First-principles data

crystal, space group, system, theory, result
B4SbP3, "P-43m, #215", -, GGA-PBEsol, bulk modulus B_0 148 GPa
β-AlLiH4, -, "ε_[001] = -1%, uniaxial", LAK, calculated smallest valence-to-conduction band gap at the same k-point 4.969 eV